compound  system  method  remark  initial-state Ga 1s binding-energy shift (relative to its element's mean in the defect-free film) [eV]  initial-state Ga 1s binding-energy shift (relative to the same atom without the defect) [eV]
underdense amorphous InGaZnO4 of density 4.75 g/cm³  Ga atom (bonded to 5 O; to 4 O without the defect; 3.33 Å from the defect) at interstitial H (charge -1; as a hydroxyl; nearest metals Zn at 2.5 Å, In at 2.9 Å, Ga at 3.3 Å, Ga at 3.4 Å and Zn at 3.6 Å)  DFT-r2SCAN  not checked against measurements; a learned potential made the glass; it may ionize in a larger cell; metals trap two of the electrons, and in HSE06 such forms are almost never as stable as charge +1; without the cell's charged background, about 0.2 eV higher per unit of positive charge; with the core hole its sign may differ  -0.34  -0.32
amorphous In-Ga-Zn oxide (In:Ga:Zn = 1:3:2)  Ga atom (bonded to 4 O; to 5 O without the defect; 2.34 Å from the defect) at interstitial H (charge -1; as a hydroxyl; nearest metals Ga at 2.3 Å, Zn at 2.6 Å, Ga at 2.7 Å, Zn at 2.9 Å and Zn at 3.3 Å)  DFT-r2SCAN  not checked against measurements; a learned potential made the glass; metals trap two of the electrons, and in HSE06 such forms are almost never as stable as charge +1; without the cell's charged background, about 0.2 eV higher per unit of positive charge; with the core hole its sign may differ  0.18  0.09
glassy Ga2O3  Ga atom (bonded to 4 O; 3.40 Å from the defect) at an O vacancy holding one H (charge +1; as H on metal; the missing O was bonded to 3 Ga; nearest metals Ga at 1.9 Å, Ga at 2.2 Å, Ga at 2.3 Å, Ga at 3.3 Å and Ga at 3.7 Å)  DFT-r2SCAN  not checked against measurements; a learned potential made the glass; without the cell's charged background, about 0.2 eV higher per unit of positive charge; with the core hole its sign may differ  0.22  -0.02
amorphous In-Ga-Zn-O (In:Ga:Zn = 1:1:4)  Ga atom (bonded to 4 O; 2.41 Å from the defect) at interstitial H (charge +1; as a hydroxyl; nearest metals Zn at 2.3 Å, Ga at 2.4 Å, Ga at 2.7 Å, Zn at 2.8 Å and Zn at 3.2 Å)  DFT-r2SCAN  not checked against measurements; a learned potential made the glass; includes a lasting rearrangement of the glass; without the cell's charged background, about 0.2 eV higher per unit of positive charge; with the core hole its sign may differ  0.27  0.43